DFT results

Calculations on interstitial C (C<sub>i</sub>) in Ge (total spin moment of 1 μB in the +1 charge state and 0 μB in the 0 charge state) with DD-r2SCAN (remark: the spin is unsure) yield a trap level E<sub>t</sub> − E<sub>v</sub> (0/+1) of 0.30 eV and a donor ionization energy (0/+1) of 0.41 eV.
Calculations on interstitial O (O<sub>i</sub>) in beta-Si<sub>3</sub>N<sub>4</sub> in P6<sub>3</sub>/m (ground-state configuration in each charge state) with HSE06 (remark: a doubtful state; not checked against measurements) yield a trap level E<sub>t</sub> − E<sub>v</sub> (-2/0) of 2.45 eV, a ∂(ε(0/-2) − E<sub>VBM</sub>)/∂P of 4 meV/GPa and a d(E<sub>C</sub> − E<sub>T</sub>)/dp, 0/-2 level of 10 meV/GPa.
Calculations on H on Te's site in trigonal Te in P3121 with r2SCAN+rVV10 with HSE06 band edges (remark: an unsure finite-size correction; spin-orbit coupling matters here, and is left out; this method missed its lab check) yield a trap level E<sub>t</sub> − E<sub>v</sub> (-1/+1) of 0.14 eV and a trap depth E<sub>c</sub> − E<sub>t</sub> (-1/+1) of 0.47 eV.
With dielectric-dependent range-separated hybrid r2SCAN, we obtain for oxygen atom replacing selenium in a free-standing GaSe monolayer (remark: depends on the cell's size; such values missed their lab check) an acceptor ionization energy (-1/0) of 3.42 eV, a trap depth E<sub>c</sub> − E<sub>t</sub> (-1/0) of 0.32 eV and an ε(0/-1) − E<sub>vac</sub> of -3.37 eV.